Simulation summary

According to GGA-PBEsol, orthorhombic Zr₂CoSi₂ in #71 (constrained to the Zr₂PdSi₂ lattice) has a density of states within about 0.2 eV of the Fermi energy of 0.725 states/eV per atom.
According to optB86b-vdW, monoclinic BiSb₃S₄Te₂ in #6 has a ΔHf of -0.26 eV atom⁻¹.
At the HSE06 level, HfMoN2 in Pmma shows a calculated energy gap of 0.00 eV.
According to GGA-PBEsol, Rb2MgSiO4 in I-42m has an electron effective mass of 0.40 m0.
According to BLYP, rhombohedral ZnVN₂ in #166 has a density of states within about 0.2 eV of the Fermi energy of 0.709 states/eV per atom and a mean magnitude of the group velocity on the Fermi surface of 2.462 10⁵ m/s.
At the LDA level, rhombohedral Pb₃Sn₂SeTe₄ in #166 shows a ΔHf of -0.34 eV atom⁻¹.
At the r²SCAN level, SnGeSi6 in R3 shows a density of states within about 0.2 eV of the Fermi energy of 0.100 states/eV per atom.
At the LDA level, trigonal CaH₂CdO₂Cl₂ in #156 (remark: doubtful: it includes the strain energy of another functional's geometry) shows a ΔHf of -1.86 eV atom⁻¹.